Computed values

formula, symmetry, case, functional, remark, result
Li₂TeO₃, Cc, (100) in-plane biaxial strain of -0.5%, mBJ, doubtful, reciprocal of the direction-averaged inverse hole effective mass 2.295 m₀
calcite-type GaBO3, R-3c, -, DFT-PBEsol, doubtful, reciprocal of the direction-averaged inverse hole effective mass 1.374 m₀
Ag₅Ti₂F₁₃, C2/m, (001) in-plane biaxial strain of +0.5%, DFT-PBEsol, doubtful, reciprocal of the direction-averaged inverse hole effective mass 4.152 m₀
ZrGeO₄, I4̄m2, -, DFT-PBE, doubtful, reciprocal of the direction-averaged inverse hole effective mass 7.196 m₀
SiO₂, C2, -3% uniaxial deformation along [010], GLLB-SC, doubtful, reciprocal of the direction-averaged inverse hole effective mass 5.345 m₀
MgCd₃Zn₃Se₇, R3m, (0001) in-plane biaxial strain of +1.5%, DFT (LDA), -, "reciprocal of the direction-averaged inverse hole effective mass 0.245 m₀; E_strained − E_unstrained 3.428 meV/atom; average in-plane normal stress (+ tensile, − compressive) 1.446 GPa"
ordered Mo₀.₅W₀.₅S₂, -, nanosheet, LAK, doubtful, reciprocal of the direction-averaged inverse hole effective mass 2.850 m₀
Sr2ZnTeO6, C2/m, +1.5% biaxial strain in the (001) plane, DFT-PBEsol, doubtful, reciprocal of the direction-averaged inverse hole effective mass 1.797 m₀
NaBiSn2O6, P4mm, -, DFT-r2SCAN, doubtful, reciprocal of the direction-averaged inverse hole effective mass 1.866 m₀
Si₂GeO₆, C222, -, DFT-PBEsol, doubtful, reciprocal of the direction-averaged inverse hole effective mass 2.831 m₀
YSc₂In₂N₅, Cm, -, DFT-PBEsol, -, reciprocal of the direction-averaged inverse hole effective mass 0.520 m₀
MgTiO3, C2/m, -, DFT-PBE, -, reciprocal of the direction-averaged inverse hole effective mass 2.253 m₀